Calculated properties

Formula & Space group & Theory & Elastic constant (C44) [GPa] & Elastic constant (C55) [GPa] & Elastic constant (C66) [GPa] \\
\hline
Ag2GeTe3 & Cmc21, #36 & r²SCAN+rVV10 and r²SCAN & 10.0 & 12.0 & 12.7 \\